## YRu2GeSi (space group I4mm, #107)
r²SCAN results
CIELAB lightness L*: 73
CIELAB a*: -1
b*: 8
C* (CIELAB color): 8

## Mg5Al9 (space group R-3m)
r²SCAN results
CIELAB lightness L*: 93
CIELAB a*: 0.00
b*: -1
C* (CIELAB color): 1

## V3FeRu2 (space group P4/mmm)
r²SCAN results
CIELAB lightness L*: 81
CIELAB a*: 1
b*: -5
C* (CIELAB color): 5

## ordered Li2Mg0.5Zn0.5Pt (space group P-4m2, #115)
r²SCAN results
CIELAB lightness L*: 87
CIELAB a*: -2
b*: 11
C* (CIELAB color): 11

## HfTaAl2 (space group P4/mmm, #123)
r²SCAN results
CIELAB lightness L*: 78
CIELAB a*: 1
b*: 8
C* (CIELAB color): 8

## LaIrSi (space group P63/mmc, #194)
r²SCAN results
CIELAB lightness L*: 74
CIELAB a*: 4
b*: 0.00
C* (CIELAB color): 4

## Ba4Au3Sn (space group Pmm2, #25)
r²SCAN results
CIELAB lightness L*: 70
CIELAB a*: 3
b*: 6
C* (CIELAB color): 7

## Rh2FeAl (space group P4/mmm, #123)
r²SCAN results
CIELAB lightness L*: 80
CIELAB a*: 0.00
b*: 1
C* (CIELAB color): 1

## PrYbSe3 (space group Cmcm)
r2SCAN+rVV10 results
CIELAB lightness L*: 55
CIELAB a*: -1
b*: -1
C* (CIELAB color): 1

## Ca3Zr2TaN6 (space group C2/m, #12)
r²SCAN results
CIELAB lightness L*: 51
CIELAB a*: -2
b*: -16
C* (CIELAB color): 16

## Mg3ZrRh2 (space group Amm2, #38)
r²SCAN results
CIELAB lightness L*: 77
CIELAB a*: 0.00
b*: 1
C* (CIELAB color): 1

## Ni2RuPdAl4 (space group R-3m, #166)
r²SCAN results
CIELAB lightness L*: 76
CIELAB a*: 5
b*: 14
C* (CIELAB color): 14

## ordered Zr0.5Ti0.5Te2 (space group C2/m, #12)
r2SCAN+rVV10 results
CIELAB lightness L*: 63
CIELAB a*: 6
b*: -3
C* (CIELAB color): 7

## Sr3LaAl8 (space group R3m)
r²SCAN results
CIELAB lightness L*: 81
CIELAB a*: 0.00
b*: 2
C* (CIELAB color): 2

## TiAs2 (space group I4/mcm, #140)
r²SCAN results
CIELAB lightness L*: 78
CIELAB a*: -1
b*: 6
C* (CIELAB color): 6

## Ca2Zn15In2 (space group R-3m, #166)
r²SCAN results
CIELAB lightness L*: 88
CIELAB a*: 0.00
b*: -1
C* (CIELAB color): 1

## TaPd6Cu (space group P4/mmm, #123)
r²SCAN results
CIELAB lightness L*: 84
CIELAB a*: -2
b*: 2
C* (CIELAB color): 3

## SrZrAs2 (space group R3m)
r2SCAN+rVV10 results
CIELAB lightness L*: 62
CIELAB a*: 9
b*: 1
C* (CIELAB color): 9

## HoTl (space group Pm-3m, #221)
r²SCAN results
CIELAB lightness L*: 84
CIELAB a*: -1
b*: -1
C* (CIELAB color): 2

## Ti3ZnCN (space group P-3m1, #164)
r²SCAN results
CIELAB lightness L*: 76
CIELAB a*: 2
b*: -2
C* (CIELAB color): 3

## LaYNiIr (space group Amm2, #38)
r²SCAN results
CIELAB lightness L*: 80
CIELAB a*: -1
b*: 2
C* (CIELAB color): 2

## CaMgAu2Ga (space group I-4m2, #119)
r²SCAN results
CIELAB lightness L*: 90
CIELAB a*: -1
b*: 17
C* (CIELAB color): 17

## Sc6BiSb3As2 (space group C2/m, #12)
r²SCAN results
CIELAB lightness L*: 71
CIELAB a*: 2
b*: -3
C* (CIELAB color): 4

## Ba2NiPtO6 (space group Fm-3m, #225)
r2SCAN+U results
CIELAB lightness L*: 38
CIELAB a*: 13
b*: -16
C* (CIELAB color): 20